a KSr4GaAs2Te3(120) slab (P4_2/m) was studied in r2SCAN+rVV10, where its IP equals 3.68 eV. CuGe7V8O32 (Cm) was studied in r2SCAN+U, where its V/N equals 9.6 Å^3/atom. La4Bi2Te3 (P-3m1) was studied in r2SCAN+D4, where its rigidity modulus equals 12 GPa and its Young modulus equals 31 GPa. Na4RuIr3Ge4 (P-4m2) was studied in r2SCAN, where its E_form equals -0.36 eV/atom. Zr2SiAsS2 (P-4m2) was studied in r2SCAN, where its magnetization M equals 0.00 μ_B/atom. ordered W0.5Mo0.5O3 (P2_1) was studied in r2SCAN+U, where its rigidity modulus equals 47 GPa and its Young modulus equals 102 GPa. La3CdP3Te (R3m) was studied in r2SCAN, where its E_form equals -1.48 eV/atom. Within r2SCAN, Ca2SnTe3 (I4/mmm) is found to have a rigidity modulus of 25 GPa and a Young modulus of 63 GPa. Li2TiTaAl4 (P4/mmm) was studied in PBEsol, where its crystallographic density D_x equals 4.80 g/cm3, its signed distance to the hull of all other phases (positive above) equals 54 meV per atom and its DOS(E_F) equals 0.24 per eV per atom. Within r2SCAN, Lu15In4HfN20 (R3m) is found to have a crystallographic density D_x of 11.28 g/cm3, a signed distance to the hull of all other phases (positive above) of 41 meV per atom, an E_coh of 6.05 eV/atom and a DOS(E_F) of 0.06 per eV per atom. Within r2SCAN, Ca2SnO4 (Pbam) is found to have an E_form of -2.74 eV/atom. Gd4VO4Se4 (C2/m) was studied in r2SCAN (remark: the magnetic order is undecided), where its maximum on-site magnetic moment equals 6.85 Bohr magnetons, its net magnetization equals 0.05 T and its energy advantage of parallel spin alignment over the best alternative arrangement equals -3 meV per magnetic atom. alpha-quartz GeO2 (P3121) was studied in LDA, where its magnetization M equals 0.00 μ_B/atom. CaO3 (Aea2) was studied in r2SCAN, where its crystallographic density D_x equals 3.03 g/cm3, its signed distance to the hull of all other phases (positive above) equals 89 meV per atom and its E_coh equals 4.19 eV/atom. Within r2SCAN, ReAu11Bi6Sb12Te6 (P-3) is found to have a V/N of 26.4 Å^3/atom. Within r2SCAN, the neutral V(N) defect in Mn3TiN4 (Pm-3m) is found to have a ΔM_tot per vacancy of 0.00 Bohr magnetons.